At the r2SCAN+rVV10 level, C16H14O4S2 (P-1) shows a mean Bader charge on carbon atoms of 0.22 e, a mean Bader charge on hydrogen atoms of 0.07 e, a mean Bader charge on oxygen atoms of -1.19 e and a mean Bader charge on sulfur atoms of 0.09 e.

According to r2SCAN, Ca2Cu4InSn3 (P-4m2) has a CIELAB lightness of 78, a redness (a*) of 6, a CIELAB b* of 11 and a colour coordinate C* (CIELAB) of 12.

At the r2SCAN+U level, Tl2UI4Br2 (C2/m) shows an energy above hull (E_hull) of 20 meV/atom and a crystal density of 5.74 g cm⁻³.

At the HSE06 level, AgPbF6 (P-1) shows a computed minimum vertical gap between the valence and conduction bands of 2.82 eV and a computed band gap including spin-orbit coupling of 2.76 eV.

According to r2SCAN, SrRhGeSi2 (I4mm) has an unscreened Drude plasma frequency ħω_p of 4.15 eV, a smallest principal Drude plasma energy ħω_p of 4.04 eV, a lowest plasmon excitation energy of 15.85 eV, a −ε1/ε2 at 633 nm of 0.65, a solar absorptance of an opaque sample of 38 % and a T_vis of a 10 nm film of 38 %.

At the r2SCAN+rVV10 level, CdTl2GePo4 (I-42m) shows a second-order elastic constant C11 of 35.1 GPa, a second-order elastic constant C12 of 21.8 GPa, a second-order elastic constant C13 of 18.9 GPa, a second-order elastic constant C33 of 52.5 GPa, a second-order elastic constant C44 of 14.5 GPa and a second-order elastic constant C66 of 13.6 GPa.

According to r2SCAN+rVV10, C7H3NO4Pb (P21/c) has an energy above hull (E_hull) of 205 meV/atom, an atomization energy per atom of 5.54 eV/atom, a crystal density of 3.43 g cm⁻³ and a heat of formation with spin-orbit effects included of -0.502 eV/atom.

According to r2SCAN+rVV10, Ca2Sn2Bi3 (C2/m) has a zz component of the Ca electric-field-gradient tensor in its principal axis system of 0.67 ×10²¹ V/m², an electric field gradient asymmetry η at the calcium nucleus of 0.51, an absolute value of the nuclear quadrupole coupling constant of calcium of 0.660 MHz, a position of the highest-frequency peak in the calcium NQR spectrum of 0.138 MHz, a zz component of the Sn electric-field-gradient tensor in its principal axis system of 13.4 ×10²¹ V/m² and an electric field gradient asymmetry η at the tin nucleus of 0.49.

According to r2SCAN, Ca3La3Au4 (Amm2) has an unscreened Drude plasma frequency ħω_p of 2.21 eV, a smallest principal Drude plasma energy ħω_p of 1.95 eV, a lowest plasmon excitation energy of 3.48 eV, a width of the transparent region above the plasmon frequency of 0.00 eV, a −ε1/ε2 at 633 nm of 0.81 and a solar absorptance of an opaque sample of 35 %.

According to r2SCAN, UCoGe (Pnma) has a magnitude of ms(U) with SOC of 1.87 μB, a magnitude of ms(Co) with SOC of 1.33 μB and a total spin moment (SOC included) of 1.03 μB per formula unit.

According to r2SCAN, Na3H2I (Immm) has a me* of 0.48 m₀.

At the r2SCAN level, SrIrPdGe2 (I-4m2) shows a Sr 4d projected DOS at the Fermi level (states/eV per Sr atom) of 0.38, an Ir 5d projected DOS at the Fermi level (states/eV per Ir atom) of 0.91, a Pd 4d projected DOS at the Fermi level (states/eV per Pd atom) of 0.47, a Ge 4s projected DOS at the Fermi level (states/eV per Ge atom) of 0.037 and a Ge 4p projected DOS at the Fermi level (states/eV per Ge atom) of 0.41.

According to r2SCAN, TbYCu2O4 (P-3m1) has an energy offset between the first and second valence bands of 0.00 eV.

According to r2SCAN+rVV10, GeSCl2 (Pnna) has a closest Ge–Cl contact distance of 2.13 Å and a closest Ge–S contact distance of 2.21 Å.

At the r2SCAN level, Zr3PdZn3 (Imm2) shows a d ln μ/d ln V of the magnetic moment μ of -0.35 and an inverse volume compressibility of 113 GPa.

According to r2SCAN, LaScPd6 (P4/mmm) has an ε2^inter(0.5 eV) of 30, an ε2^inter(0.75 eV) of 7.0, an ε2^inter(1 eV) of 3.1, an ε2^inter(1.25 eV) of 3.2, an ε2^inter(1.5 eV) of 12 and an ε2^inter(2 eV) of 21.